First-principles data

BiAuTe (space group #15) was studied in HSE06, where its mean distance from the Bi site to its 4 nearest neighbours equals 2.962 Å.